| formula | symmetry | system | functional | remark | lattice thermal conductivity in its best direction at 300 K by the Boltzmann equation in r2SCAN [W/(m K)] | mean lattice thermal conductivity with one isotope of each element at 300 K by the Boltzmann equation in r2SCAN [W/(m K)] | lattice thermal conductivity along a at 300 K by the Boltzmann equation in r2SCAN [W/(m K)] | lattice thermal conductivity along b at 300 K by the Boltzmann equation in r2SCAN [W/(m K)] | lattice thermal conductivity along c at 300 K by the Boltzmann equation in r2SCAN [W/(m K)] |
|---|---|---|---|---|---|---|---|---|---|
| V$_2$TcCo$_3$Si$_2$ | Pn$\bar{3}$m, #224 | temperature: 300 | r²SCAN | without scattering by electrons or spins; metallic, and in good metals electrons carry most of the heat; the lattice part leaves out scattering by electrons, so may be too high | 17.67 | 17.73 | 17.67 | 17.67 | 17.67 |